ScNiSi/Si(111) interface | r2SCAN with HSE06 band edges (remark: this method failed its lab check) | n-SBH: 0.14 eV | p-SBH: 0.98 eV
MgCu2-type ScNi2(100) contact on monoclinic ZrO2(11-1) | r2SCAN+rVV10 with HSE06 band edges (remark: this method failed a lab check: a barrier's change between two metals on one substrate) | n-SBH: 1.16 eV | p-SBH: 4.04 eV
Sb(0001)/Si-terminated La2SiO5(010) stack | r2SCAN+rVV10 with HSE06 band edges | n-SBH: 2.93 eV
NiSi2(110) contact to Si(110) with nitrogen substituted for silicon at the interface, 1.59×10¹⁴ cm⁻² | HSE (remark: another sort of site lies lower; a lone dopant may differ; an idealized interface; the same calculation in r2SCAN failed its lab check) | electron SBH: 0.65 eV | hole Schottky barrier height: 0.50 eV
I4/mmm TiAl3(112) on Pnma BaH2(100) | r2SCAN+rVV10 with HSE06 band edges (remark: this method failed a lab check: a barrier's change between two metals on one substrate) | n-SBH: 1.36 eV | p-SBH: 2.53 eV
monolayer α-In2Se3 (tetrahedral In down) on NbS2 | r2SCAN+rVV10 with HSE06 band edges (remark: this method failed a lab check: a barrier's change between two contacts, against spectra) | n-SBH: 1.34 eV | p-SBH: 0.198 eV
Hf5Ga3/ZnO(0001) interface | r2SCAN with HSE06 band edges (remark: this method failed its lab check) | n-SBH: -0.41 eV | p-SBH: 2.91 eV
TiCu2Al/c-BN(001) interface | r2SCAN with HSE06 band edges (remark: this method failed its lab check) | n-SBH: 3.48 eV | p-SBH: 2.30 eV
Nb3Sb/α-Ga2O3(11-20) interface | r2SCAN with HSE06 band edges (remark: this method failed its lab check) | n-SBH: 0.43 eV | p-SBH: 4.19 eV
HfC/β-Ga2O3(100) interface | r2SCAN with HSE06 band edges (remark: this method failed its lab check) | n-SBH: -0.03 eV | p-SBH: 4.21 eV
cubic Co2MnSi(110) contact on tetragonal SrTiN2(001) | r2SCAN+rVV10 with HSE06 band edges (remark: this method failed a lab check: a barrier's change between two metals on one substrate) | n-SBH: 0.86 eV | p-SBH: 1.06 eV
ScPt3/SiGe(110) interface | r2SCAN with HSE06 band edges (remark: this method failed its lab check) | n-SBH: 0.77 eV | p-SBH: 0.26 eV
hexagonal SrAg5(0001) contact on SiO2(101) (P4_12_12) | r2SCAN+rVV10 with HSE06 band edges (remark: this method failed a lab check: a barrier's change between two metals on one substrate) | n-SBH: 2.74 eV | p-SBH: 4.82 eV
TiN on GaN(000-1) | r2SCAN with HSE06 band edges (remark: this method failed its lab check) | n-SBH: 0.09 eV | p-SBH: 3.06 eV [measured: TiN on GaN: Schottky barrier for electrons 0.46 eV (single crystal, (0001) face, 273 K, n-type, sputtered contact film also contains alpha-Ti, current-voltage)]
Cr3Si/4H-SiC(0001) interface | r2SCAN with HSE06 band edges (remark: this method failed its lab check) | n-SBH: 1.82 eV | p-SBH: 1.31 eV
Ta3B4/InAlAs2(001) interface | r2SCAN with HSE06 band edges (remark: this method failed its lab check) | n-SBH: 0.58 eV | p-SBH: 0.78 eV
Fm-3m ThN(111) on F-43m SiGe(110) | r2SCAN+rVV10 with HSE06 band edges (remark: this method failed a lab check: a barrier's change between two metals on one substrate) | n-SBH: 0.71 eV | p-SBH: 0.30 eV
monoclinic Pt5Se4(001) contact on orthorhombic SrSnO3(001) | r2SCAN+rVV10 with HSE06 band edges (remark: this method failed a lab check: a barrier's change between two metals on one substrate) | n-SBH: 0.68 eV | p-SBH: 2.89 eV
P-421c Pd4Se(001) on Fm-3m MgS(100) | r2SCAN+rVV10 with HSE06 band edges (remark: this method failed a lab check: a barrier's change between two metals on one substrate) | n-SBH: 2.00 eV | p-SBH: 1.84 eV
Pd/c-BN(110) interface | r2SCAN with HSE06 band edges (remark: this method failed its lab check) | n-SBH: 3.09 eV | p-SBH: 2.69 eV
Ni2Ge/N-terminated diamond(001) interface | r2SCAN with HSE06 band edges (remark: this method failed its lab check) | n-SBH: 2.83 eV | p-SBH: 2.47 eV
VPt2/ZnO(10-10) interface | r2SCAN with HSE06 band edges (remark: this method failed its lab check) | n-SBH: -0.03 eV | p-SBH: 2.53 eV
AuCu/Cd2SeTe(110) interface | r2SCAN with HSE06 band edges (remark: this method failed its lab check) | n-SBH: -0.01 eV | p-SBH: 1.11 eV
P213 PtAl(100) on R-3c Ga2O3(10-11) | r2SCAN+rVV10 with HSE06 band edges (remark: this method failed a lab check: a barrier's change between two metals on one substrate) | n-SBH: 0.49 eV | p-SBH: 4.15 eV